DFT results

GW (G0W0@HSE06) run on BaSrTi2Sn4O12 [I4mm], +1% biaxial strain in the (001) plane finished: calculated lowest direct band-gap energy E_dir = 3.542 eV
TPSS run on Al7P4Sb3 [R3m] finished: calculated lowest direct band-gap energy E_dir = 0.645 eV